DFT results

anosovite-type tritantalum pentanitride, under biaxial strain of +2.25% in the (010) plane, other dimensions fixed; r²SCAN; E$_{strained}$ − E$_{unstrained}$: 23.08 meV/atom; avg. in-plane stress (+ = tension): 12.24 GPa
NbRh$_2$Al$_3$ [P4/mmm], (001)-plane biaxial strain: -2%; PET-OMat-S (machine-learned potential); E$_{strained}$ − E$_{unstrained}$: 9.103 meV/atom; avg. in-plane stress (+ = tension): -5.021 GPa
zinc-blende Si$_{0.5}$Ge$_{0.5}$ [F$\bar{4}$3m], ε = +2.25% along [110], all other strain components zero; WC; E$_{strained}$ − E$_{unstrained}$: 5.326 meV/atom; σ (uniaxial, tension positive): 3.481 GPa
ordered Mg$_{0.5}$Hg$_{0.5}$Se [I$\bar{4}$2d], uniaxial [001] strain of -2%; TM; E$_{strained}$ − E$_{unstrained}$: 0.687 meV/atom; σ (uniaxial, tension positive): -0.380 GPa